With r2SCAN, we obtain for hilgardite-type Sr2B5O9Cl a formation enthalpy of -2.87 eV atom⁻¹.
Calculations on GaVF6 in R-3 with r2SCAN+U and HSE06 yield a high-frequency dielectric constant of 2.30, a phonon contribution to the static permittivity of 3.80, a refr. index of 1.52, a Δn of 0.009, a below-gap reflectance of 0.042 and an electronic part of the polarisability (αel) of 6.94 Å³ per formula unit.
With r2SCAN, we obtain for CaAu2F8 in P4/mcc an average self-force constant of Ca of 127 N/m, an average self-force constant of Au of 580 N/m and an average self-force constant of F of 150 N/m.
With r2SCAN+rVV10, we obtain for monoclinic GeSi2As3 in C2/m, #12 (at 600 K) a median group velocity of heat-carrying phonons along the direction of lowest thermal conductivity of 0.86 km s⁻¹ and a τ_median of heat carriers along the axis of smallest κ of 38 ps.
With r2SCAN, we obtain for CaO2 in Pna21 (at 300 K) a median phonon MFP for thermal transport of 15 nm, a median speed of heat-carrying phonons of 3.6 km s⁻¹ and a median relaxation time τ of the heat carriers of 4.0 ps.
With r2SCAN, we obtain for cubic Mg3Ni2Ga in Fd-3m, #227 a ħω_max of 39 meV.
Calculations on ZnGaAlSe4 in I-4 with r2SCAN yield a calculated energy gap of 2.55 eV.
With r2SCAN+U and HSE06, we obtain for BaLa2Cr2O7 in I4/mmm a band center of the strongest IR absorption of 346 cm-1, a maximum IR mode intensity of 3443 km/mol, a total IR intensity of 11797 km/mol and a highest infrared-active longitudinal optical mode frequency of 693 cm-1.